Simulation summary

Q: What does HSE06@PBE give for Ag2TaNbO6 [Fm-3m]?
A: The calculated smallest direct gap is 3.567 eV.